{"formula": "InGaZnO4 in the amorphous phase", "case": "Ga atom (bonded to 4 O; 3.98 Å from the defect) at an O vacancy holding one H (charge +1; as H on metal; the missing O was bonded to 2 In and 1 Ga; nearest metals Ga at 1.9 Å, In at 2.1 Å, In at 2.7 Å, In at 3.5 Å and In at 3.6 Å)", "xc": "LAK on r2SCAN geometries", "remark": "such values missed their lab check; a learned potential made the glass", "C_Q(⁷¹Ga) [MHz]": -11.6}
{"formula": "amorphous indium gallium zinc oxide with an atomic ratio of In:Ga:Zn = 1:3:2", "case": "Ga atom (bonded to 4 O; 3.37 Å from the defect) at an O vacancy holding two H (charge +2; as one H on metal and a hydroxyl; the missing O was bonded to 2 Ga and 1 Zn; nearest metals Ga at 1.9 Å, Ga at 2.0 Å, Zn at 2.9 Å, Ga at 3.3 Å and Ga at 3.3 Å)", "xc": "HSE06 on r2SCAN geometries", "remark": "such values missed their lab check; a learned potential made the glass", "C_Q(⁷¹Ga) [MHz]": -13.6}
{"formula": "Ga2O3 in the amorphous phase", "case": "Ga atom (bonded to 5 O; 2.99 Å from the defect) at interstitial H (charge +1; as a hydroxyl; nearest metals Ga at 2.4 Å, Ga at 2.5 Å, Ga at 3.0 Å, Ga at 3.3 Å and Ga at 3.4 Å)", "xc": "HSE06 on r2SCAN geometries", "remark": "such values missed their lab check; a learned potential made the glass", "C_Q(⁷¹Ga) [MHz]": 13.0}
{"formula": "amorphous indium gallium zinc oxide with an atomic ratio of In:Ga:Zn = 3:1:1", "case": "Ga atom (bonded to 4 O and 1 H; to 4 O without the defect; 1.85 Å from the defect) at interstitial H (charge -1; as H on metal; nearest metals In at 1.8 Å, Ga at 1.9 Å, In at 2.8 Å, In at 3.0 Å and In at 3.2 Å)", "xc": "DFT-r2SCAN", "remark": "such values missed their lab check; a learned potential made the glass; usually not the lowest form at this charge", "C_Q(⁷¹Ga) [MHz]": -11.2, "asymmetry parameter η of the electric field gradient tensor": 0.45}